Computed values

| Crystal | Space group | Functional | Result |
|---|---|---|---|
| ScTiIr2 intermetallic | P4/mmm, #123 | DFT (r2SCAN) | enthalpy of formation -0.96 eV atom⁻¹ |
| C17H17ClN2O2 | Pc | r2SCAN+rVV10 | C 2p orbital occupancy per atom 2.8; band center ε_2p − E_VBM of occupied C states -5.17 eV; H 1s orbital occupancy per atom 0.7; band center ε_1s − E_VBM of occupied H states -5.73 eV; O 2p orbital occupancy per atom 4.4; band center ε_2p − E_VBM of occupied O states -4.89 eV |